Simulation summary

Task: estimate the DFT-PBE result for Hf2ZrTiN4 (P2/m) (+1% biaxial strain in the (001) plane).
Answer: volume per atom 11.5 Å³/atom

Task: estimate the DFT (LDA) result for an isolated sheet of MgGeSe$_{3}$ (constrained to the CdGeSe$_{3}$ lattice).
Answer: average DOS within approximately ±0.2 eV of the Fermi level 0.433 states/eV per atom

Task: estimate the DFT-PBEsol result for rhombohedral PtLi$_{8}$O$_{6}$ (#148) (at 2.5 GPa).
Answer: calculated E$_{gap}$ 2.24 eV

Task: estimate the DFT-PBEsol result for zircon-type ScPO4 (I41/amd) (-1% biaxial strain in the (001) plane).
Answer: directionally averaged hole effective mass (harmonic mean) 2.255 m_e, E(ε) − E(0) 1.995 meV per atom and average in-plane stress (tensile positive) -2.824 GPa